DFT results

r²SCAN gives the (100) sulvanite-type copper tantalum selenide surface (remark: may be polar) a surface formation energy of 0.64 J m-2.
r²SCAN predicts that the (112) monoclinic Zr2CuSi2 surface [C2/m, #12] has a surface formation energy of 1.91 J m-2.